Calculated properties

HfNb2In (P4/mmm) was studied in AM05, where its volume equals 19 Å^3/atom.